Computed values

Crystal, Symmetry, Case, Method, Result
TaVSe5, Cmcm, at 6 GPa, r²SCAN, cell length a 8.084 Å; b lattice parameter 10.72 Å; lattice parameter c 8.631 Å; density 5.565 g/cc; mean distance to the closest neighbouring atom 2.327 Å; mean Se-site bond distance (CN = 2) 2.373 Å
As1 Ni6 P3 Sc1, "P6̄m2, hexagonal", -, PBE, cell length a 6.706 Å; lattice parameter c 3.551 Å; density 6.784 g/cc; mean distance to the closest neighbouring atom 2.325 Å; shortest bond length from Ni to its first coordination sphere 2.198 Å; maximum first-shell bond length around nickel 2.771 Å